DFT results

Formula & Case & Theory & Remark & Result \\
\hline
initially bare cubic TaN(100), then modified (added O: 1.3 per nm²) & recoil ejection of O from the surface, outward normal impulse on an outermost oxygen atom bound to 1 surface tantalum atom, 0.77 nm² simulation cell at 0 K & r2SCAN molecular dynamics & not checked against measurements & outward kinetic energy of escaped oxygen (estimated, 9.124 eV recoil) 0.12 eV; outward kinetic energy of escaped oxygen (estimated, 12.69 eV recoil) 3.81 eV \\
bare (10$\bar{1}$0) surface of wurtzite ZnO & recoil ejection of O from the surface, velocity given to the outermost O atom at 50° from the outward normal, random unshadowed azimuth, O-Zn bonds to the surface: 3, 1.34 nm² cell, T = 0 K & r2SCAN molecular dynamics & not checked against measurements; may be off, as the trajectory didn't conserve energy well & outward kinetic energy of escaped oxygen (estimated, 9.661 eV recoil) 0.11 eV \\